{"formula": "gas-phase protolysis ZnCl2 + HN(CH3)2 → Zn(N(CH3)2)Cl + HCl", "xc": "PBE0-D3(BJ)//ωB97X-D3(BJ)", "enthalpy of reaction at 298 K [kJ mol⁻¹]": 114.3}
{"formula": "wurtzite GaN", "sg": "P63mc", "case": "interstitial Ti, net spin 0 μB at charge +4 and 1 μB at charge +3", "xc": "HISS", "remark": "an unsure charge correction; such values missed their lab check", "emission linewidth at 0 K for electron capture by the +4 charge state [eV]": 0.50}
{"formula": "amorphous indium zinc oxide with an atomic In:Zn ratio of 5:1", "case": "O atom (bonded to 4 In; 2.79 Å from the defect) at an O vacancy holding one H (charge +1; as H on metal; the missing O was bonded to 3 In and 1 Zn; nearest metals In at 2.0 Å, Zn at 2.5 Å, In at 2.6 Å, In at 2.8 Å and In at 3.0 Å)", "xc": "LAK on r²SCAN geometries", "remark": "such values missed their lab check; a learned potential made the glass", "¹⁷O QCC (C_Q) [MHz]": -0.84}
{"formula": "diamond cubic Si", "sg": "Fd-3m", "case": "Pt on Si's site, charge -1, spin 1/2, about C1 symmetry, nucleus: Pt with 4 Si at 2.31 to 2.34 Å, part of the defect and with the most spin", "xc": "HSE06", "remark": "transition-metal guests' couplings missed their lab check; not the lowest state that a search found; the ground state is unsure; the orbital term is left out, and may be large", "axial hyperfine parameter b for platinum-195 (defined by A∥ = a + 2b) [MHz]": 275}
{"formula": "4-layer stack of MoSi2N4 in AbBcBbA BcCaCcB AbBcBbA BcCaCcB stacking", "case": "bottom-up stacking notation, uppercase anions", "xc": "HSE06 on r²SCAN+rVV10 geometries", "remark": "not checked against measurements", "ΔV (electrostatic potential averaged over atomic sites, layer 2 − layer 1, counted from the bottom) [mV]": 125.7, "ΔV (electrostatic potential averaged over atomic sites, layer 3 − layer 2, counted from the bottom) [mV]": -121.8, "ΔV (electrostatic potential averaged over atomic sites, layer 4 − layer 3, counted from the bottom) [mV]": 119.0}
{"formula": "AlMe2(OiPr) adsorbed on amorphous HfO2 with 6.7 OH per nm²", "case": "coverage 0.84 per nm², intact", "xc": "RPBE-D3//r²SCAN+rVV10", "remark": "not checked against measurements; one small patch, and a learned potential made the glass; counts from the monomer, though the vapour can be largely dimers", "binding energy to the surface (negative if bound) [eV]": -2.23}
{"formula": "second intermediate in the aqueous cleavage of the Si-N bond of Si(NH2)2(OH)-NH2 (a cluster model of silicon nitride) by acid hydrolysis with H3O⁺", "case": "3 further explicit waters, etchant at 1 mol/L, associative path; at this point: adduct", "xc": "ωB97M-V/SMD//B3LYP-D4", "Si-N Wiberg bond order (bond to the leaving group)": 0.46, "partial charge on the central Si from IAO population analysis [e]": 1.80, "IAO-derived partial atomic charge on the N being displaced [e]": -0.77}
{"formula": "the gas-phase ion-pair formation e⁻ + IrFCl3 → IrCl3⁺ + F⁻ + e⁻", "xc": "r²SCAN-D4//ωB97X-D3(BJ)", "remark": "not checked against measurements; a ground state's spin is unsure", "0 K thermochemical limit for the reaction [eV]": 9.48}
{"formula": "bare GaAs(110)", "case": "C atom (bonded to 3 H and C) of intact adsorbed acetic acid, coverage 0.74 per nm²", "xc": "r²SCAN on r²SCAN+rVV10 geometries", "C Bader charge (ground state) [e]": 0.05, "QTAIM charge of C in the presence of the core hole, including the hole's charge [e]": -1.14, "adsorbate's uptake of Bader electrons in response to core ionisation (overstates the charge transfer)": 0.19}
{"formula": "K_Ta in a-Ru50Ta50", "case": "averaged over sites", "xc": "RPBE on r²SCAN geometries", "remark": "not checked against measurements; a learned potential made the glass; only 2 sites gave a value", "formation energy of the substitutional atom, bulk K and Ta references [eV]": 5.31}
{"formula": "Ru(tmm)(CO)* → Ru(CO)* + tmm* on the Ru(10-15) surface", "case": "tmm: trimethylenemethane", "xc": "RPBE//rev-vdW-DF2", "activation barrier relative to the adsorbed reactant [eV]": 0.72}
{"formula": "gas-phase dissociative electron attachment e⁻ + EtCOOH → CH3CH2CO2⁻ + H", "case": "parent molecule: propionic acid", "xc": "ωB97M-V//ωB97X-D3(BJ)", "remark": "not checked against measurements", "0 K thermochemical limit for the reaction [eV]": 1.42}
{"formula": "amorphous InGaZnO4", "case": "H atom (neighbours Zn at 1.68 Å (which has 3 O), In at 1.98 Å (6 O); nearest O at 2.41 and 2.74 Å) at an O vacancy holding one H (charge 0; as H on metal; the missing O was bonded to 2 In, 1 Ga and 1 Zn; nearest metals In at 1.9 Å, In at 2.1 Å, Zn at 2.2 Å, Ga at 3.3 Å and Ga at 3.4 Å)", "xc": "r2SCAN", "remark": "a learned potential made the glass; it may ionize in a larger cell; this form is never the stable one in HSE06", "atomic s spin population ρ_s in the PAW sphere [electrons]": 0.004}
{"formula": "single Br_Si defect 3.0 Å beneath the Si-terminated NiSi2(111) surface", "xc": "rev-vdW-DF2", "height h of Br above the top atoms of the bare surface [Å]": -3.16, "Br offset from the lattice site [Å]": 0.12, "minimum Br–Ni interatomic distance [Å]": 2.42, "minimum Br–Si interatomic distance [Å]": 2.77, "partial charge on Br from Bader analysis [e]": -0.34, "maximum host-atom displacement [Å]": 0.24}
{"formula": "the reaction Mo(C6H6)(CO)* → Mo(CO)* + C6H6* on Mo(110) precovered with 8.0 O per nm²", "case": "1.12 nm² cell", "xc": "r²SCAN+rVV10//rev-vdW-DF2", "remark": "this method puts whole depositions too far uphill; the layer rearranges into a higher form than its reference, and a lower one may exist", "ΔE of reaction with adsorbates at infinite separation [eV]": 0.58}
{"formula": "dissociative electron capture by gaseous SnH2I to give SnHI⁻ and atomic hydrogen", "xc": "ωB97M-V//ωB97X-D3(BJ)", "remark": "not checked against measurements", "0 K thermochemical limit for the reaction [eV]": 0.04}